Calculated properties

With r²SCAN+D4, we obtain for vanadium diantimonide (VSb$_2$) in I4/mcm, no. 140 a formation enthalpy of -0.11 eV/atom.